Simulation summary

At the r²SCAN+rVV10 level, one Re atom on free-standing monolayer h-BN with a divacancy (where it lands) shows a Bader charge of Re of 0.86 e, a Hirshfeld moment of Re of 1.00 μB, a net spin moment of 1 μB, a shortest Re-N distance of 1.96 Å and a shortest Re-B distance of 2.18 Å.